First-principles data

At the r2SCAN+D3(BJ) level, C12H16CdN2Te8 in C2/m shows an average Te-site bond length (first coordination sphere) of 1.824 Å.

At the rVV10 level, C4 Te6 in P2_1/c shows an average Te-site bond length (first coordination sphere) of 2.108 Å.

According to r2SCAN meta-GGA, Be1 Cu1 Hg1 Te3 in Imm2 (remark: doubtful: the result may have an error that comes from the set-up or the analysis) has an average Te-site bond length (first coordination sphere) of 2.570 Å.